Simulation summary

PW91 predicts that AuMnS2 (space group R-3m) has a magnetization M of 0.00 μB/atom.